r2SCAN on r2SCAN+rVV10 geometries run on Si(100)-(2×1), with one F on each dimer atom, reacted Sn(NMe2)4 (split into C6H18FN3Sn (with F from the slab, with no bond to the surface) and C2H6N (on Si)), coverage 0.85 per nm² (remark: other products may be lower) finished: shift of the vacuum level by the adsorbate (relative to the adsorbate-free surface) = -1.37 eV
DFT-LDA run on a bilayer of PtSSe (S-Pt-Se from the bottom) on SnS2 sliding from AbC AbC to AbC BcA stacking, sites lettered from the bottom, anions in capitals, strained to a common lattice (remark: not checked against measurements) finished: lattice constant = 3.607 Å, change in the electrostatic potential step (vacuum above minus below) = 150.2 mV, switchable 2D polarization (half the magnitude of the change in the vertical dipole per area) = 0.665 pC/m, sliding barrier (out of AbC AbC stacking) = 41.54 meV per unit cell, sliding barrier per area (out of AbC AbC stacking) = 3.686 meV/Å², sliding barrier (out of AbC BcA stacking) = 21.49 meV per unit cell
rev-vdW-DF2 run on clean germanium (100) surface with p(2×2) dimer buckling, band of the twist of CH2 bonded to C and N (mixed with the rock of CH3 bonded to C; 4 modes per cell) at the reacting site after the step Hf(NEtMe)4 → Hf(NEtMe)3* + NEtMe*, lateral cell size 1.3 nm² (remark: the product may have lower forms) finished: harmonic wavenumber (intensity-weighted mean) = 1277 cm-1
RPBE ΔSCF on r2SCAN+rVV10 geometries run on bare TiN(100) surface, surface N atom (bonded to 5 Ti, and to W of the adsorbate; level with the adsorbate-free surface's top heavy atom) beside intact adsorbed WOCl4, at a coverage of 0.86/nm² (remark: its lab check passed, but had no case like this) finished: core-level N 1s binding energy (from the Fermi level, calibrated to one measured line) = 397.73 eV, core-level N 1s binding-energy shift (relative to the substrate's own line) = 0.51 eV
DFT (PBEsol) run on α-cristobalite SiO2(101) surface with 4.9 single silanol groups per nm², band of the Si-O stretch of OH bonded to Si (mixed with the bend of OH bonded to Si; motion of the slab's own bonds; 5 modes per cell) at the reacting site before the step O-H* + Si(nPr)Cl3 → O-SiCl3* + C3H8, lateral cell size 1.6 nm² (remark: not checked against measurements; rough, from few k-points) finished: infrared intensity (per cell, summed over both in-plane directions) = 610 km/mol
rev-vdW-DF2 run on elementary step HCl* → Cl* + H* on the Si-terminated NiSi2(111) surface bearing 10.4 pre-adsorbed Si per nm², simulation cell of 1.15 nm² in the surface plane finished: Cl-H distance in the transition state (breaking bond) = 1.68 Å, magnitude of the transition state's imaginary frequency (rigid slab) = 496 cm-1, net Bader charge on the adsorbate in the transition state = -0.59 e, zero-point correction to the forward barrier = -0.08 eV
DD-PBE0 on HSE06 geometries run on Hf1 O4 Zr1 in Pc, Y_{Hf}-La_{Hf} associate, polar orthorhombic phase, Hf and Zr in alternate (001) planes, charge -1, spin 1/2, about C1 symmetry, nucleus: Zr with 7 O at 2.04 to 2.30 Å, 4.04 Å from the atom with the most spin (remark: this charge is never the stable one) finished: quadrupole coupling eQVzz/h of ⁹¹Zr = 23.4 MHz, net spin on the atom (in its Voronoi cell) = 0.008 electrons
transition-state theory on r2SCAN+rVV10 with PBEsol's prefactor run on adsorbed Mn monomer on Pt(111) stretched biaxially by 3% (remark: not checked against measurements; the slab's magnetism may be an artefact) finished: rate per path of hopping in the easiest direction (25 °C) = 7.4e+09 s⁻¹, rate per path of hopping in the easiest direction (100 °C) = 2.5e+10 s⁻¹, rate per path of hopping in the easiest direction (250 °C) = 9.6e+10 s⁻¹